Simulation summary

Q: What does MACE-MPA-0 (machine-learned potential) give for LuScSi in I4/mmm?
A: The bulk modulus K is 74 GPa.

Task: estimate the PBEsol result for YZrP2 in R-3m.
Answer: bulk modulus K 118 GPa

Q: What does SevenNet-l3i5 (machine-learned potential) give for La3CoSn in Pm-3m?
A: The bulk modulus K is 47 GPa.

Q: What does PBEsol give for Hf2AgCu in P4mm?
A: The bulk modulus K is 135 GPa.

Q: What does PBEsol give for LaPtIn3 in I4mm?
A: The bulk modulus K is 79 GPa.

Task: estimate the PBEsol result for ZnCd2O3 in Cmc21.
Answer: bulk modulus K 116 GPa

Experimentally, AgBr (Fm-3m) has a bulk modulus of 40.5 GPa (rock salt, single crystal, 300 K, adiabatic, from single-crystal elastic constants, ultrasonic pulse).
Task: estimate the PET-OMAD-S (machine-learned potential) result for rock-salt AgBr in Fm-3m.
Answer: bulk modulus K 51 GPa

Task: estimate the PBEsol result for AgTeS in P1.
Answer: bulk modulus K 35 GPa

Q: What does r2SCAN give for WPt3 in P4/mmm?
A: The bulk modulus K is 283 GPa.

Task: estimate the PET-OMat-S (machine-learned potential) result for Mo5RuAgAl in Pmm2.
Answer: bulk modulus K 209 GPa

Q: What does EAM (force field) give for TaCu2 in P6/mmm?
A: The bulk modulus K is 138 GPa.

Task: estimate the HSE06 result for NbRuCuAl in F-43m.
Answer: bulk modulus K 202 GPa

Q: What does HSE12s give for Na2MoO2S2 in C2/c?
A: The bulk modulus K is 21 GPa.

Q: What does PET-OMat-S (machine-learned potential) give for Cr2Zn in I4/mmm (remark: not the ground state; doubtful: the cell is unstable against strain in DFT)?
A: The bulk modulus K is 11 GPa.

Task: estimate the PBEsol result for Cu3AuN in Pm-3m.
Answer: bulk modulus K 177 GPa

Q: What does SevenNet-l3i5+D3(BJ) (machine-learned potential) give for Sn4S6TeSe in P1?
A: The bulk modulus K is 26 GPa.

Task: estimate the MACE-MPA-0 (machine-learned potential) result for NbNi8 in I4/mmm.
Answer: bulk modulus K 210 GPa

Q: What does PBEsol give for EuMoCoP2 in I-4m2?
A: The bulk modulus K is 90 GPa.

Task: estimate the PBEsol result for ordered LiIn0.5Ga0.5Se2 in I-4.
Answer: bulk modulus K 36 GPa

Q: What does PET-OMat-S (machine-learned potential) give for In3Al4Sb7 in R3m?
A: The bulk modulus K is 44 GPa.

Q: What does N12 give for InGa2Sb3 in P63mc?
A: The bulk modulus K is 45 GPa.

Task: estimate the r2SCAN result for GeSi3 in Fmm2.
Answer: bulk modulus K 83 GPa

Task: estimate the PET-MAD-S 1.6+D3(BJ) (machine-learned potential) result for Li2LaBiSe4 in P2/m.
Answer: bulk modulus K 42 GPa

Task: estimate the rVV10 result for TeAsBr in P63mc.
Answer: bulk modulus K 31 GPa